First-principles data

Compound; Symmetry; Case; Functional; Calculated Eg [eV]
tetragonal Ga4 Sc1 Ti2; I4/mmm, #139; (1 0 1) surface, 4.2 Å film; HSE; 0.00
LaCoAl; P21/c; (010) surface, 8.8 Å film; HSE; 0.00
Nb8Mn; I4/mmm; (100) surface, 14.5 Å film; HSE; 0.00
trigonal S2 Se1 Zn3; P3m1, #156; (11-20) surface, 3.9 Å film; GGA-PBEsol; 2.71
tetragonal Ag1 Cu1 Hf2 Mg2 Zn2; P-4m2, #115; -; r²SCAN; 0.00
orthorhombic Ba1 Mg1 O2; Pnma, #62; -; HSE; 4.76
tetragonal Ga4 Ir3 Pt1; P4/mmm, #123; (1 1 0) surface, 10.3 Å film; HSE; 0.00
LaAgInGa; F-43m; (110) surface, 10.0 Å film; HSE; 0.00
orthorhombic Rh3 Ta2; Fdd2, #43; -; HSE12s; 0.00
Cs4RbCuSb2; R-3m; (10-10) surface, 9.1 Å film; HSE12; 0.27
RuCuAl3; I4mm; -; HSE; 0.00
rhombohedral Ta3 W1; R-3m, #166; -; HSE; 0.00